S at the Σ13 (431)[-111] symmetric tilt grain boundary in bcc Mo, one solute atom per 1.01 nm² | RPBE (remark: only its sign in r2SCAN was checked against measurements) | Rice-Wang ΔW_sep per solute, no solute migration to a better surface site after cleavage (< 0 embrittling): -2.43 eV